hafnium antimonide Hf3Sb [P6_3/mmc], (0001) slab, 10.3 Å thick layer by r2SCAN meta-GGA -> WF 4.12 eV
zinc-blende GaP [F-43m], neutral Ga-on-P antisite defect, 32-atom host supercell, P-rich regime by r2SCAN meta-GGA -> formation energy E_f 4.07 eV
AlBN2 [P3m1], Ge substituting for B, under -1% of biaxial strain in the (0001) plane, 1 in 9 by PBEsol+D3 -> calculated largest gap near EF 2.504 eV, calculated ε(lowest unoccupied) − ε(highest occupied) 0.000 eV
Al-Cu compound Al2Cu [C2/m], (100) slab, 15.9 Å thick layer by GGA-PBEsol -> WF 4.16 eV
gray antimony (Sb), As substitutional, 6.25% As substitution by DFT-LDA (remark: doubtful: the k-mesh, or the interpolation on it, may be too coarse) -> D(E) averaged from about 0.4 eV below to about 0.4 eV above EF 0.200 states/eV per atom
SnMoSSe3 [Cm], free-standing 2D crystal, 1-layer by DFT-LDA -> WF 5.50 eV
InBAsBi [R3m], (11-20) slab, 6.2 Å thick layer by GGA-PBE -> mean NN distance 2.283 angstrom, separation of the film's two opposite outermost atomic planes 4.803 angstrom, shortest interatomic distance 1.996 angstrom
wurtzite AlP [P63mc] by HSE06@PBE -> calculated bandgap energy 2.68 eV [measured: AlP (phase not stated): band gap = 2.5 eV (indirect, at low temperature)]
rutile-type MnF2, (001) slab, 5.0 Å thick layer by GGA-PBEsol (remark: not the ground state; doubtful: differences from other cells or methods may come from unequal k-meshes, smearings or other settings) -> largest on-site spin moment 3.964 Bohr magnetons
wurtzite AlAs [P63mc] by HSE06 hybrid DFT -> calculated direct band gap 2.546 eV [measured: AlAs (zincblende, F-43m): smallest direct gap = 3.02 eV (300 K)]
CsCl-type RbBr, (110) slab, 8.6 Å thick layer by PBE+D3 (remark: doubtful: it includes the strain energy of another functional's geometry) -> surface energy γ 0.30 J/m2
ordered Cd0.5Zn0.5Sb2 [F222], (110) slab, 6.9 Å thick layer by DFT-LDA -> EA 4.54 eV
Ga3PAsSb [P3m1], (11-20) slab, 4.1 Å thick layer by DFT-LDA -> E_vac − E_VBM 5.40 eV
InScAl2O6 [P21/c], (010) surface, 7.7 Å film by r²SCAN+rVV10 -> EA 3.85 eV
Si6Sn3GeC2 [P3] by HSE06@PBE -> calculated largest gap near EF 0.975 eV, calculated ε(lowest unoccupied) − ε(highest occupied) 0.975 eV
CeRu2Si2 [I4/mmm], Ni substituting for Si, 25% Ni by GGA-PBE -> D(E) averaged from about 0.4 eV below to about 0.4 eV above EF 1.042 states/eV per atom, total magnetic moment per cell 0.000 Bohr magnetons, largest on-site spin moment 0.000 Bohr magnetons
niobium molybdenum nitride NbMoN2 [P-6m2], neutral Nb vacancy defect, simulation box of 48 atoms by r2SCAN meta-GGA -> average outward movement of the atoms coordinating the defect site 0.082 angstrom, largest displacement of a host atom 0.086 angstrom
Ti2CN [R-3m], neutral C vacancy, 28-atom cell by r2SCAN meta-GGA -> D(E) averaged from about 0.4 eV below to about 0.4 eV above EF 0.319 states/eV per atom
HfZrSiGeO8 [I-4] by GGA-PBE -> ρ 6.654 g cm⁻³, mean NN distance 1.800 angstrom, lattice parameter along the a axis 4.837 angstrom, c-axis lattice parameter 10.63 angstrom, average distance d_avg from Ge to the 4 nearest atoms 1.786 angstrom, average distance d_avg from Si to the 4 nearest atoms 1.674 angstrom
LiAgF2 [Pmn21], (100) surface, 7.8 Å film by rSCAN -> E_vac − E_VBM 6.26 eV
beta-Ti3Au [Pm-3n] by DFT-LDA -> D(E) averaged from about 0.4 eV below to about 0.4 eV above EF 1.161 states/eV per atom
epsilon-Ti2N, (001) slab, 4.5 Å thick layer by DFT-LDA -> WF 3.73 eV
hafnium tantalum silicide HfTaSi [Amm2], (010) slab, 7.1 Å thick layer by GGA-PBEsol -> D(E) averaged from about 0.2 eV below to about 0.2 eV above EF 0.853 states/eV per atom
GaAl5As4Sb2 [P1], neutral Sb vacancy defect (next to 3 Al and 1 Ga), simulation box of 24 atoms by GGA-PBEsol -> average outward movement of the atoms coordinating the defect site -0.244 angstrom, largest displacement of a host atom 0.592 angstrom